{"formula": "the reaction HI* + O* → OH* + I* on Co/Si-terminated CoSi2(110)", "xc": "r2SCAN+rVV10//rev-vdW-DF2", "remark": "not checked against measurements", "reaction energy for separately adsorbed reactants and products [eV]": -0.88}
{"formula": "OCCHCO* → CHCO* + CO* on Rh(100)", "xc": "optB88-vdW//rev-vdW-DF2", "remark": "not checked against measurements", "reaction energy for separately adsorbed reactants and products [eV]": -0.96}
{"formula": "NH₃* → NH₂* + H* on Mo(110) precovered with 1.8 CH₂CHCHCH₂/nm²", "case": "in-plane cell area 1.12 nm²", "xc": "rev-vdW-DF2", "remark": "not checked against measurements; the layer has a lower arrangement that the search missed", "reaction energy for separately adsorbed reactants and products [eV]": -1.14}
{"formula": "C₂H₆(ads) → C₂H₅(ads) + H(ads) on the Ir(100) surface", "xc": "RPBE//rev-vdW-DF2", "remark": "not checked against measurements", "reaction energy for separately adsorbed reactants and products [eV]": -0.13}
{"formula": "the reaction Al(Me-amd)(C2H5)2* → Al(C2H5)2* + Me-amd* on Al-terminated Ni2Al3(10-11)", "case": "Me-amd: N,N'-dimethylacetamidinate", "xc": "rev-vdW-DF2", "remark": "this method puts whole depositions too far uphill", "reaction energy for separately adsorbed reactants and products [eV]": -0.20}
{"formula": "CH₂(ads) → CH(ads) + H(ads) on RuAl(110) with mixed Al/Ru termination", "xc": "r2SCAN+rVV10//rev-vdW-DF2", "remark": "not checked against measurements; the slab's lower magnetic state isn't used", "reaction energy for separately adsorbed reactants and products [eV]": -0.82}
{"formula": "the reaction NH3* → NH2* + H* on Ru(10-15) precovered with 1.2 dmpd per nm²", "case": "1.69 nm² cell, dmpd: 2,4-dimethylpentadienyl", "xc": "r2SCAN+rVV10//rev-vdW-DF2", "remark": "not checked against measurements", "reaction energy for separately adsorbed reactants and products [eV]": -0.56}
{"formula": "reaction Ni(CH2CHCH2)(Cp)* + H* → Ni(Cp)* + CH3CHCH2* on Al-terminated NiAl(100)", "xc": "rev-vdW-DF2", "remark": "this method puts whole depositions too far uphill", "reaction energy for separately adsorbed reactants and products [eV]": -0.95}